First-principles data

rev-vdW-DF2 run on CH3NC(CH2)NCH2(ads) → CH3NC(CH2)N(ads) + CH2(ads) on Al/Cu-terminated θ CuAl2(101) finished: breaking C-N bond distance at the TS = 2.14 angstrom, imaginary frequency of the transition state (magnitude, rigid slab) = 372 1/cm, transition-state net Bader charge of the adsorbate = -2.52 e, ZPE difference between transition state and initial state = -0.10 eV
rev-vdW-DF2 run on dissociation of adsorbed CH3N into CH3* and N* on Al-terminated ZrAl3(110) (D0₂₃ structure) finished: breaking C-N bond distance at the TS = 2.13 angstrom, imaginary frequency of the transition state (magnitude, rigid slab) = 516 1/cm, transition-state net Bader charge of the adsorbate = -2.01 e, ZPE difference between transition state and initial state = -0.13 eV
rev-vdW-DF2 run on reaction CN* → C* + N* on Sc/Si-terminated ScSi(010) (axes c < a < b) finished: breaking C-N bond distance at the TS = 2.06 angstrom, imaginary frequency of the transition state (magnitude, rigid slab) = 350 1/cm, transition-state net Bader charge of the adsorbate = -2.97 e, ZPE difference between transition state and initial state = -0.06 eV